Crystal; Case; Functional; Remark; Result
amorphous In-Ga-Zn-O (In:Ga:Zn = 2:2:1); "In atom (with a share of the trapped electrons; neighbours O at 2.20, 2.21, 2.24 and 2.25 Å; nearest metal In at 2.85 Å; 3.6 Å from the defect) at interstitial H (charge -1; as a hydroxyl; nearest metals Ga at 2.4 Å, In at 2.6 Å, In at 2.6 Å, In at 2.6 Å and In at 2.9 Å)"; r2SCAN ΔSCF; "not checked against measurements; a learned potential made the glass; it may ionize in a larger cell; metals trap two of the electrons, and in HSE06 such forms are almost never as stable as charge +1; without the cell's charged background, about 0.2 eV higher per unit of positive charge"; core-level In 3d binding-energy shift (relative to its element's mean in the defect-free film) -0.54 eV
bare Ru(0001); Si atom (bonded to 2 N and 2 C) of intact adsorbed SiMe2(NMe2)2, coverage 0.99 per nm²; r2SCAN on r2SCAN+rVV10 geometries; -; Bader charge of Si (ground state) 2.89 e
isolated neutral Al–Zn diatomic system; collision: head-on, energy: CM frame, electronic state: lowest found; scalar-relativistic ωB97M-V; not checked against measurements; "distance of closest approach (at 1 eV) 2.017 Å; distance of closest approach (at 3 eV) 1.790 Å; distance of closest approach (at 10 eV) 1.478 Å; distance of closest approach (at 30 eV) 1.170 Å; distance of closest approach (at 100 eV) 0.892 Å; distance of closest approach (at 300 eV) 0.680 Å"
C-doped Ge (Fd-3m, 6.8×10²⁰ cm⁻³, 1.56 at.% substitutional C); periodically repeated neutral dopants, lattice constants fixed at the undoped r2SCAN values, no SOC, L-point conduction band edge; TASK on r2SCAN geometries; "not checked against measurements; other states lie between the host-like edges"; calculated gap between the doped cell's filled and empty bands (at the sampled k-points) 0.160 eV
amorphous HfO2 with an OH coverage of 6.7 nm⁻²; surface unit cell of 1.20 nm²; r2SCAN+rVV10; one patch of a glass that a learned potential made; "highest occupied level of the slab (relative to vacuum) -5.67 eV; lowest unoccupied level of the slab (relative to vacuum) -1.39 eV"
amorphous Si3N4 with 4.3 NH2 and 4.3 NH per nm²; "Hf(NO3)4 adsorbed on a full inhibitor layer of acetic acid (bound by AcOH + NH2* → C2H3O2* + NH3; 4.3 per nm²), 1.16 nm² cell"; ωB97M-V//r2SCAN+rVV10; "not checked against measurements; one patch of a glass that a learned potential made; the slab has a lower form"; molecular adsorption energy (negative if bound) -1.38 eV
gaseous Nb(NtBu)H2; name: (tert-butylimido)dihydridoniobium; binary-encounter-Bethe (BEB) theory on Hartree-Fock orbitals with an ωB97M-V threshold; "not checked against measurements; Hartree-Fock's electronic state may differ from DFT's"; "total electron-impact ionization cross section at 8 eV 0.111 Å²; total electron-impact ionization cross section at 10 eV 0.399 Å²; total electron-impact ionization cross section at 12 eV 1.15 Å²; total electron-impact ionization cross section at 15 eV 3.21 Å²; total electron-impact ionization cross section at 20 eV 7.45 Å²; total electron-impact ionization cross section at 30 eV 13.2 Å²"
HfF4(100); reaction Hf(HCOO)3* + F* → Hf vacancy + HfF(HCOO)3(g) at a top Hf atom (originally bonded to 6 F), 1.52 nm² cell; HSE06-D3(BJ)//r2SCAN+rVV10; not checked against measurements; desorption energy of the etch product 4.82 eV
clean Si(001)-(2×1) surface; "reaction GeH4(g) → GeH3* + H* (dissociative adsorption; GeH3 goes to the Ge atom and H to the Si atom) at the two atoms of one dimer (bare Si and bare Ge), surface cell area 2.36 nm²"; r2SCAN+rVV10; -; "zero-point correction to the activation barrier (from the adsorbed state) -0.04 eV; zero-point correction to the transition-state energy (relative to the separated reactants) 0.00 eV; zero-point correction to the adsorption energy before reaction 0.03 eV; zero-point correction to the reaction energy (from the separated reactants to the product) 0.05 eV"
monoclinic zirconia; point defect F_i, spin-polarized, total moment 1 μB at charge state 0 and 0 μB at charge state -1, not the lowest-energy structure but a metastable one at charge state 0; HISS; "the host also self-traps holes; from an extrapolated curve; such barriers missed their lab check, and real ones can be far lower"; classical capture barrier from the configuration-coordinate curves (hole capture at charge -1) 0.00 eV
F-43m 3C-SiC with 1.56% Sn occupancy of the Si site (7.6×10²⁰ cm⁻³); non-SOC calculation, ordered array of neutral impurities, host at its undoped r2SCAN lattice constants; r²SCAN; the same calculation in HSE06 missed its lab check; calculated change in the band gap on doping (between the host-like band edges) -0.005 eV
180° domain wall parallel to (11-20) in Al0.917Gd0.083N (wurtzite, P6_3mc); armchair IDB, one randomly generated alloy supercell, N = 240 sites; r2SCAN+rVV10; not checked against measurements; "wall energy 247 mJ/m²; mean barrier for the wall to move one step, held flat 277 mJ/m²"
interstitial O near the a-HfO2/a-InGaZnO4 interface; 1.8 Å into the amorphous HfO2 from interface 1, bonded to 3 Hf at charge +2, bonded to 1 Ga + 2 Hf + 1 In at charge -2; r²SCAN; "one site in one model; a metastable level in HSE06; the defect moves or rebonds away from this site; its depth differs with its charge; the same calculation in HSE06 missed its lab check"; transition level above valence band of amorphous InGaZnO4 (-1/-2) 0.35 eV
α-quartz SiO2(0001) with a surface F density of 9.7 nm⁻²; etch step (*O)2SiF2 + HCl(g) → (*O)SiClF2 + *OH (HCl breaking the Si-O back bond), 1.44 nm² supercell; transition-state theory on HSE06-D3(BJ)//r2SCAN+rVV10 with a ωB97M-V cluster correction; r2SCAN+rVV10 missed its lab check on barriers; "log10 of the rate of crossing the barrier in s⁻¹ (from the gas at 1 Torr, per free site, 25 °C) -21.8; log10 of the rate of crossing the barrier in s⁻¹ (from the gas at 1 Torr, per free site, 250 °C) -11.5; log10 of the rate of crossing the barrier in s⁻¹ (from the gas at 1 Torr, per free site, 600 °C) -5.9; log10 of the rate constant of crossing the barrier in s⁻¹ (from the adsorbed state, 25 °C) -15.9; log10 of the rate constant of crossing the barrier in s⁻¹ (from the adsorbed state, 250 °C) -4.5"
exit-channel complex of the gas-phase MoF6 + Si(NH2)4 → Mo(NH2)F5 + SiF(NH2)3 reaction; "singlet; second reactant: a molecular model of an amino group; surface modeled: silicon nitride"; ωB97X-D3(BJ); -; "Mo-F distance (bond that the reaction breaks) 5.16 Å; Mo-F Mayer bond order (bond that the reaction breaks) 0.00; Si-N distance (bond that the reaction breaks) 3.59 Å; Si-N Mayer bond order (bond that the reaction breaks) 0.00; Mo-N distance (bond that the reaction forms) 1.88 Å; Mo-N Mayer bond order (bond that the reaction forms) 1.49"
gaseous CF2CCHCCF; -; PBE0-D3(BJ); -; "dipole moment 1.62 D; HOMO energy -7.76 eV; calculated HOMO-LUMO gap 6.05 eV; zero-point energy 116.8 kJ/mol; standard entropy at 298 K 362 J/(mol K)"
In-Ga-O in the amorphous phase (In:Ga at. ratio 2:1); "Ga atom (bonded to 4 O; 3.25 Å from the defect) at interstitial H (charge -1; as H on metal; nearest metals In at 1.9 Å, In at 2.0 Å, In at 2.4 Å, Ga at 2.7 Å and Ga at 3.2 Å)"; HSE06 on r2SCAN geometries; "such values missed their lab check; a learned potential made the glass; usually not the lowest form at this charge; the sign means little, as η is near 1"; quadrupole coupling C_Q of ⁷¹Ga 8.9 MHz
gas-phase dissociation Mg(OEt)⁺ → Mg⁺ + OEt; -; ωB97M-V//ωB97X-D3(BJ); "not checked against measurements; a structure keeps a stray imaginary mode"; dissociation energy at 0 K 2.71 eV
cluster of 4 Pt atoms on a WSe2 monolayer; lowest-energy geometry found, no chemical reaction with the support; HSE06+D3(BJ)//r2SCAN+rVV10; the same calculation in r2SCAN+rVV10 missed its lab check; "binding energy per atom against isolated adatoms (positive if bound) 0.88 eV; binding energy per atom against free atoms (positive if bound) 3.57 eV; energy to split into adsorbed clusters of 2 and 2 atoms 2.97 eV"
Cl atom adsorbed on IrSi(011), Si-terminated, in the setting with b < a < c; -; rev-vdW-DF2; -; "zero-point energy change on adsorption 0.03 eV; net Bader charge on the adsorbate -0.73 e; work function change on adsorption (one adsorbate per 1.57 nm²) 0.22 eV; highest harmonic wavenumber of the adsorbate 325 cm-1"
CsCl-type RhAl(110) / 8 N atoms nm⁻² / CsCl-type RhAl(110); bottom-up layer sequence, 0° between close-packed rows; LAK + Landauer transport; "the same calculation in r2SCAN missed its lab check on sharp joins of pure metals; an idealized interface"; "specific resistance 3.71 fΩ m²; mean electron reflection probability 60.0 %; Landauer conductance per area 0.1614 ×10¹⁵ S/m²"
bare W(110); 1-hexyne adsorbed, 1.13 nm² cell, gas at 10 Pa; transition-state theory on r2SCAN+rVV10; -; log10 of the equilibrium fractional coverage by the intact molecule, ignoring reactions (250 °C) 0.0
third transition state in the aqueous cleavage of the Si-O bond of Si(CH3)2(OH)-OSi(OH)3 (a cluster model of a low-k organosilicate) by water; "3 further explicit waters, in pure water, associative path; at this point: Si-O breaks and 3 H transfers"; B3LYP-D4/C-PCM; -; "Si-O distance (bond to the leaving group) 1.894 Å; magnitude of the imaginary frequency 497 cm-1"
the gas-phase ligand exchange Ru(C2H5)Cp(CO)2 + Si2H6 → RuHCp(CO)2 + CH3CH2SiH2SiH3; -; r2SCAN-D4//ωB97X-D3(BJ); "not checked against measurements; part of the path wasn't followed, so the barrier may be higher"; activation enthalpy at 298 K (from separated reactants, singlet path) 158.5 kJ/mol
bare p(2×2) buckled-dimer (100) surface of silicon modified by adding 3.4 HCl per square nanometer; recoil ejection of SiCl from the surface, 1.18 nm² cell, 0 K, initial velocity along the outward normal given to the whole SiCl unit, which is anchored by 3 Si-Si bonds and whose Si sits 1.95 Å below the top atom; r2SCAN molecular dynamics; "this method missed its lab check on differences between elements' cohesive energies; the threshold for a recoil of one of its atoms alone could be quite different"; "threshold recoil energy 9.72 eV; ratio of the threshold recoil energy to the frozen-atom removal energy 1.55"
amorphous In-Ga-Zn oxide (In:Ga:Zn = 4:1:1); "O atom (bonded to 1 In, 1 Ga and 1 Zn; 3.13 Å from the defect) at interstitial H (charge +1; as a hydroxyl; nearest metals Ga at 2.4 Å, In at 2.7 Å, In at 2.7 Å, Ga at 2.9 Å and Ga at 3.1 Å)"; HSE06 on r2SCAN geometries; "such values missed their lab check; a learned potential made the glass"; quadrupole coupling C_Q of ¹⁷O 4.72 MHz
ZrO2:(Mg,Mo) in the polar Pca2₁ phase, on 3.12% and 3.12% of cation sites respectively; σ = 0, single SQS configuration, Zr30MgMoO64; HSE; -; "mean static permittivity (at fixed strain) 26.6; static permittivity along the long axis a (at fixed strain) 21.5; static permittivity along b (at fixed strain) 28.3; static permittivity along the polar axis c (at fixed strain) 30.0"
aqueous cleavage of the Si-H bond of Si(OSiH3)2(SiH3)-H (a cluster model of silicon's native oxide) by water; associative reaction in pure water with 3 more waters included explicitly; PBE0-D3(BJ)/SMD//B3LYP-D4; "this method missed its lab check; the change with temperature is unreliable"; "log10 of the Eyring rate per bond in s⁻¹ (80 °C, in pure water) -1.5; log10 of the Eyring rate per bond in s⁻¹ (160 °C, in pure water) -0.7"
the aqueous cleavage of the Si-O bond of SiF3-OSO2OH (a cluster model of SiO2 in sulfuric acid) by HF with H3O⁺; 3 further explicit waters, etchant at 1 mol/L, its parts already together, associative path; PBE0-D3(BJ)/SMD//B3LYP-D4; this method missed its lab check; "Gibbs energy barrier at 25 °C (largest rise from the reactants or any minimum reached first) 22.2 kJ/mol; log10 of the Eyring rate per bond in s⁻¹ (25 °C, 1 mol/L of preassociated etchant) 8.9"
gaseous MoCl(CO)5; name: pentacarbonylchloromolybdenum; ωB97M-V//ωB97X-D3(BJ); -; "Mo 4d share of the orbital emptied by vertical ionization 57 %; Cl 3p share of the orbital emptied by vertical ionization 16 %; O 2p share of the orbital emptied by vertical ionization 14 %; C 2p share of the orbital emptied by vertical ionization 10 %; root-mean-square radius of the orbital emptied by vertical ionization 2.0 Å"
F solute atom at the [001] symmetric tilt Σ5 (210) grain boundary in face-centred cubic Ir; 1 solute atom per 0.83 nm²; r²SCAN; "not checked against measurements; a lower, rearranged form isn't counted; the fracture surfaces are metastable"; free-surface segregation energy from a substitutional site in bulk Ir (negative if bound) (solute at its most stable site on either fracture surface) -4.85 eV
gaseous HfI4⁻; doublet, anion of: hafnium tetraiodide; ωB97X-D3(BJ); -; "zero-point energy 0.059 eV; lowest harmonic wavenumber 23 cm-1; highest harmonic wavenumber 201 cm-1"